Compound, Space group, Case, Theory, Remark, Result
titanium monosilicide, "Pnma, #62", "cleavage fracture on (110) planes, FeB-type structure, axes b < c < a, cut between atomic planes 0.47 Å apart, with Ti outermost on both sides", r2SCAN meta-GGA, -, decohesion stress at 0.15 Å opening without atomic relaxation 17.2 GPa; decohesion stress at 0.3 Å opening without atomic relaxation 26.5 GPa; decohesion stress at 0.45 Å opening without atomic relaxation 30.3 GPa; decohesion stress at 0.52 Å opening without atomic relaxation 30.6 GPa; decohesion stress at 0.6 Å opening without atomic relaxation 30.2 GPa; decohesion stress at 0.8 Å opening without atomic relaxation 26.4 GPa
ferroelectric lithium metatantalate, "R3c, #161", "Pt_Li, in the growth that favours it most, with chemical potentials relative to the elements of 0 eV for Pt and -3.31 eV for Li", r2SCAN with HSE06 band edges, an unsure finite-size correction; not checked against measurements, "E_f(q = +6, EF = E_VBM) -8.58 eV; E_f(q = +5, EF = E_VBM) -8.13 eV; E_f(q = +4, EF = E_VBM) -7.53 eV"
reaction Al(N(CH3)2)2(iPr-amd)* → Al(N(CH3)2)2* + iPr-amd* on Al/Cu-terminated θ-CuAl2(101), -, "iPr-amd: N,N'-diisopropylacetamidinate", r2SCAN+rVV10//rev-vdW-DF2, the same calculation in rev-vdW-DF2 missed its lab check; the surface itself rearranges; DFT didn't follow the whole path, Ea from the adsorbed reactant 1.57 eV; transition-state energy referenced to the vapour-phase reactant -0.70 eV
amorphous oxide of Ga and Zn in the atomic ratio 2:1, -, "Zn atom (bonded to 4 O; 3.87 Å from the defect) at an O vacancy (charge 0; the missing O was bonded to 2 Ga and 1 Zn; nearest metals Ga at 1.5 Å, Ga at 1.6 Å, Zn at 1.6 Å, Zn at 3.7 Å and Ga at 3.8 Å)", HSE06 on r2SCAN geometries, "such values missed their lab check; a learned potential made the glass; the sign means little, as η is near 1", ⁶⁷Zn quadrupolar coupling constant C_Q -21.5 MHz
shorted capacitor of wurtzite Al0.67Sc0.33N (0001) on W(110) and under Al(111), -, "8 cation planes thick, ordered alloy with zigzag chains of the rarer cation, bcc W and fcc Al strained to fit the film, abrupt single-domain model", TASK on r2SCAN+rVV10 geometries, not checked against measurements; an electrode reconstructed, "up-minus-down polarization difference in n-type SBH, averaged over both electrodes -0.21 eV"
amorphous oxide of In and Zn in the atomic ratio 1:5, -, "In atom (with a share of the trapped electrons; neighbours O at 2.18, 2.22 and 2.24 Å; H at 2.45 Å; nearest metal Zn at 2.98 Å; 1.72 Å from the defect) at an O vacancy holding one H (charge -1; as H on metal; the missing O was bonded to 2 In and 1 Zn; nearest metals In at 1.7 Å, Zn at 1.8 Å, In at 2.6 Å, Zn at 2.8 Å and In at 3.0 Å)", HSE06 ΔSCF on r2SCAN geometries, "not checked against measurements; a learned potential made the glass; it may ionize in a larger cell; metals trap two of the electrons, and in HSE06 such forms are almost never as stable as charge +1; without the cell's charged background, about 0.2 eV higher per unit of positive charge", In 3d core-level binding energy shift relative to the In average in the defect-free film -0.62 eV
α-NbO2, I41/a, "interstitial H, with the pure elements as reservoirs", r2SCAN with HSE06 band edges, a lower state may be missing; not checked against measurements, defect formation energy E^f for a mid-gap Fermi level 0.52 eV; favored charge state for the Fermi level at the gap center 1 e
a-In-Hf-Zn-O (In:Hf:Zn = 3:1:2) containing an H_i defect, -, 145-atom sample no. 4, DD-PBE0 + transition-state theory with r2SCAN prefactors, "a learned potential made the glass; the activation energy is too high, to judge by measurements on In-Ga-Zn oxides", "log10 of the defect diffusivity in cm²/s, charge +1, 100 °C -18.3; log10 of the defect diffusivity in cm²/s, charge +1, 200 °C -15.0; log10 of the defect diffusivity in cm²/s, charge +1, 300 °C -12.8; log10 of the defect diffusivity in cm²/s, charge +1, 400 °C -11.2"